Task: estimate the DFT-HSE06 result for orthorhombic Ti₂CoN (space group Cmcm, #63).
Answer: volume 11.2 Å³ per atom